Calculated properties

At the r2SCAN meta-GGA level, BaZnO$_2$ (P3$_1$21, #152) (ε_[0001] = +2%, uniaxial) shows a harmonic average of the effective mass of holes over crystal directions of 1.917 m0 and a σ$_{uniaxial}$ (tensile > 0) of 1.722 GPa.
According to r²SCAN+D3(BJ), B$_5$PAs$_3$Sb (R3m, #160) (+1% equibiaxial strain in (0001), other strain components zero) has a harmonic average of the effective mass of holes over crystal directions of 0.271 m0.
According to vdW-DF-C09, Ca4Bi2O (I4/mmm) (+3.6% shear strain between [001] and [100]) has a harmonic average of the effective mass of holes over crystal directions of 0.192 m0, an energy difference ΔE with respect to the unstrained lattice of 2.528 meV atom⁻¹ and a stress in shear of 0.876 GPa.
At the DFT (PBEsol) level, AlGaS$_2$Te (Pmm2, #25) shows a harmonic average of the effective mass of holes over crystal directions of 1.688 m0.